the reactant complex of the gas-phase protolysis TaCl5 + CH3C(O)OH → Ta(CH3C(O)O)Cl4 + HCl (singlet) was studied in ωB97X-D3(BJ), where its distance between the Ta and Cl atoms whose bond is broken in the reaction equals 2.41 Å, its Ta-Cl MBO (bond broken on reaction) equals 0.88, its distance between the H and O atoms whose bond is broken in the reaction equals 0.99 Å, its H-O MBO (bond broken on reaction) equals 0.87, its Ta–O separation for the bond created by the reaction equals 2.17 Å and its Ta-O Mayer bond order (bond formed by the reaction) equals 0.45.